Calculations on rhombohedral C₂CaF₆O₆S₂ (space group R3̄, no. 148) (under biaxial strain of +1.2% in the (0001) plane) with rev-vdW-DF2 yield an electron effective mass m* of 0.88 mₑ.
Calculations on rhombohedral Ag₂Cl₆NaSc (space group R3, no. 146) (under 3 GPa pressure) with optPBE-vdW (remark: doubtful) yield an electron effective mass m* of 2.45 mₑ.
Calculations on tetragonal BGa₄P₅ (space group I4̄m2, no. 119) with DFT-PBEsol yield an electron effective mass m* of 0.32 mₑ.
With DFT-PBEsol, we obtain for SrTiN2O8 (space group C2/c) (-3.6% biaxial strain in the (100) plane) (remark: doubtful) an electron effective mass m* of 3.96 mₑ.
Calculations on orthorhombic Li₃PSe₄ (space group Pmn2₁, no. 31) (under biaxial strain of -1.6% in the (010) plane) with r2SCAN+D3(BJ) (remark: doubtful) yield an electron effective mass m* of 0.68 mₑ.
With MS2, we obtain for Cs2HI (space group P4/mbm) an electron effective mass m* of 0.70 mₑ.
Calculations on C6Al2Cl10N2S4 (space group P-1) (at 0.5 GPa) with HSE06+D3 yield an electron effective mass m* of 2.45 mₑ.
With r2SCAN+rVV10+SOC, we obtain for C10H10F6IN2P (space group C2/m) an electron effective mass m* of 2.40 mₑ.
With DFT (r2SCAN), we obtain for NaAlSe2 (space group I-42d) (+1.6% uniaxial strain along [110], other dimensions held) an electron effective mass m* of 0.24 mₑ.
Calculations on Ge3SeS5 (space group R3) with r2SCAN+D3(BJ) yield an electron effective mass m* of 0.35 mₑ.
Calculations on α-Cl₆W with vdW-DF-C09 (remark: doubtful) yield an electron effective mass m* of 0.85 mₑ.
Calculations on hexagonal BGaN₂ (space group P6̄m2, no. 187) (under 3 GPa pressure) with r2SCAN+D4 yield an electron effective mass m* of 0.47 mₑ.
With rev-vdW-DF2, we obtain for CdSe (space group R-3m) (on the lattice of CdTe) an electron effective mass m* of 0.08 mₑ. Measurements on unstrained CdSe (phase not stated) find an electron mass of 0.13 m_e (300 K, zincblende and wurtzite not distinguished).
Calculations on tetragonal Se₂TeZn₃ (space group I4̄m2, no. 119) with LAK yield an electron effective mass m* of 0.13 mₑ.
With DFT-PBEsol, we obtain for orthorhombic Ca₂CdPSb (space group Cmc2₁, no. 36) (uniaxial ε_[100] = +1%, ε⊥ = 0) (remark: doubtful) an electron effective mass m* of 0.16 mₑ.
Calculations on triclinic C₂₀H₁₆Br₂ (space group P1̄, no. 2) with r2SCAN+D3(BJ) yield an electron effective mass m* of 1.54 mₑ.
With DFT-PBEsol, we obtain for orthorhombic BrI₂PbTl (space group Pmmm, no. 47) (under 1 GPa pressure) (remark: doubtful) an electron effective mass m* of 0.51 mₑ.
Calculations on MgAl2O4 (space group R3m) (-2.4% uniaxial strain along [11-20]) with DFT-PBEsol yield an electron effective mass m* of 0.41 mₑ.
With DFT (r2SCAN), we obtain for Pb3P2Se6 (space group P-3) (-2% uniaxial strain along [1-100]) an electron effective mass m* of 0.41 mₑ.
Calculations on orthorhombic O₆Sb₂Te (space group Cmce, no. 64) with TASK yield an electron effective mass m* of 0.44 mₑ.
With DFT-PBEsol, we obtain for rhombohedral Cl₆OsTl (space group R3̄m, no. 166) (remark: doubtful) an electron effective mass m* of 1.45 mₑ.
Calculations on Mg3Cd2ZnSe6 (space group P3m1) with hybrid DFT (HSE06) yield an electron effective mass m* of 0.17 mₑ.
With r2SCAN+D3(BJ), we obtain for monoclinic C₅H₄Br₂OS₂ (space group C2/c, no. 15) (under 1 GPa pressure) (remark: doubtful: the result may have an error that comes from the set-up or the analysis) an electron effective mass m* of 1.47 mₑ.
With DFT-PBEsol, we obtain for triclinic InPS₃Se (space group P1, no. 1) (remark: doubtful) an electron effective mass m* of 0.30 mₑ.